DD-PBE0 on HSE06 geometries gives Tc on Ga's site in β-Ga2O3 (space group C2/m) (charge +3, spin 1/2, on the Ga site with 4 O at a mean 1.84 Å, about Cs symmetry, nucleus: Tc with 4 O at 1.73 to 1.76 Å, part of the defect and with the most spin) (remark: not checked against measurements) a quadrupole coupling eQVzz/h of ⁹⁹Tc of -18.6 MHz. PBEsol on HSE06 geometries gives Tc on Ti's site in tetragonal SrTiO3 (space group I4/mcm) (charge +1, spin 1, about C1 symmetry, nucleus: Tc with 6 O at 1.89 to 2.01 Å, part of the defect and with the most spin) (remark: not checked against measurements; some of the distortion may be the host's own) a quadrupole coupling eQVzz/h of ⁹⁹Tc of 16.9 MHz.